{"formula": "Co4Ag5Cu3", "sg": "P3m1, trigonal", "case": "Fe dopant on a Co site (Fe(Co)) (next to 9 Co and 3 Cu), 25% Fe substitution", "xc": "PBEsol", "length of lattice vector a [angstrom]": 2.677, "lattice constant c [angstrom]": 26.07, "mean dopant–neighbour distance over the 12 closest atoms [angstrom]": 2.590, "volumetric strain based on volume per atom [%]": 0.604}
{"formula": "SrCu2O2", "sg": "I41/amd, tetragonal", "case": "Te dopant on a Cu site (Te(Cu)), site fraction 1/12", "xc": "r²SCAN", "lattice constant c [angstrom]": 9.539, "mean dopant–neighbour distance over the 2 closest atoms [angstrom]": 2.231, "volumetric strain based on volume per atom [%]": 6.348}